Computed values

Crystal & Space group & Method & Result \\
\hline
FrCmCl4 & P-1 & r²SCAN+rVV10 & per-axis rms displacement of Fr atoms from equilibrium at 298 K 0.167 angstrom; 1D u_rms(Cm) at 298 K 0.126 angstrom; per-axis rms displacement of Cl atoms from equilibrium at 298 K 0.155 angstrom \\
MgZr(BO3)2 & R-3 & r2SCAN meta-GGA & per-axis rms displacement of Mg atoms from equilibrium at 298 K 0.074 angstrom; per-axis rms displacement of Zr atoms from equilibrium at 298 K 0.064 angstrom; per-axis rms displacement of B atoms from equilibrium at 298 K 0.069 angstrom; per-axis rms displacement of O atoms from equilibrium at 298 K 0.076 angstrom \\
Cu2ZrTe2S & C2/m & r2SCAN meta-GGA & per-axis rms displacement of Cu atoms from equilibrium at 298 K 0.115 angstrom; per-axis rms displacement of Zr atoms from equilibrium at 298 K 0.090 angstrom; per-axis rms displacement of Te atoms from equilibrium at 298 K 0.095 angstrom; per-axis rms displacement of S atoms from equilibrium at 298 K 0.099 angstrom \\
Gd5O4(SeO3)2Br3 & C2/m & r2SCAN meta-GGA & per-axis rms displacement of Gd atoms from equilibrium at 298 K 0.080 angstrom; per-axis rms displacement of Se atoms from equilibrium at 298 K 0.085 angstrom; per-axis rms displacement of Br atoms from equilibrium at 298 K 0.134 angstrom; per-axis rms displacement of O atoms from equilibrium at 298 K 0.116 angstrom \\